Simulation summary

[hybrid DFT (HSE06)] monoclinic Ba₄AsSe₂I [P2/m, no. 10]: calculated minimum direct band gap = 0.93 eV, calculated band gap including spin-orbit coupling = 0.89 eV, calculated direct band gap with SOC = 0.89 eV
[r2SCAN+U+rVV10 shifted to the HSE06 gap] tetragonal Rb₃FeCl₅ [I422, no. 97]: real part of the refractive index at 589 nm with the electric field perpendicular to c = 1.66, refractive index along the c axis at 589 nm = 1.67
[DFT (r2SCAN)] BaCa2Pt7B2 [R-3m]: average volume per atom = 17.2 Å³ per atom
[r2SCAN with spin–orbit coupling] triclinic BiZnO₃ [P1̄, no. 2]: r2SCAN+SOC band gap = 1.28 eV